Calculated properties

| Formula | Space group | System | Theory | Remark | Result |
|---|---|---|---|---|---|
| Pd1 Rh2 Ru1(1 1 0) slab | P4/mmm | 3.8 Å film | r2SCAN+SOC | - | surface energy 2.52 J m-2 |
| Ir6 Ta7 | R3̄m | Ta-site W (15-fold site), 1 in 28 | r2SCAN | - | density of states within about 0.4 eV of the Fermi energy 0.766 states/eV per atom |
| Co1 Pt5 | P6̄2m | - | PBEsol+DMFT | - | max. long-lived d moment (PM state) 1.716 μB; largest instantaneous d-electron local moment 1.968 μB |
| naquite (iron monosilicide) | - | Si-site Ir, 12.5% Ir | LDA | doubtful: the moment doesn't fit the electron count, so bands are partly filled on this k-mesh | total magnetization of the cell 7.708 μB; maximum site-projected spin moment 1.794 μB |
| In1 Ir1 Mg2 O6 | R3 | - | PBEsol | not the ground state | maximum site-projected spin moment 0.925 μB |
| Cr1 K1 Li1 O4(1 0 0) slab | I4̄ | 8.3 Å film | r2SCAN | - | surface energy 0.26 J m-2 |
| S2 Se1 Te2 Zn5 | Cm | - | LMBJ | - | calculated widest band gap in the vicinity of the Fermi level 2.306 eV; calculated energy gap between occupied and unoccupied states 2.306 eV |
| Mo8 Ta2 W1 | C2/m | - | SG4 | doubtful: it includes the strain energy of another functional's geometry | formation energy from the elements -0.08 eV per atom |
| MgLaPt | P31m | neutral Mg vacancy, 27-atom cell, from the pure elements | r2SCAN+SOC | doubtful: it includes the strain energy of another functional's geometry | E_f 1.29 eV |
| IrRhCo2Al4 | P4/mmm | - | PBEsol | - | cell volume per atom 12.4 Å^3/atom |
| Ga1 Hf1 S1 | P4/nmm | neutral Ga antisite on the S site, 24-atom cell, from the pure elements | LDA+SOC | doubtful: it includes the strain energy of another functional's geometry | E_f 2.70 eV |
| Al3 Ir2 Ni1 Y3(101̄0) slab | P6̄2m | 17.9 Å film | PBEsol | - | surface energy 1.72 J m-2 |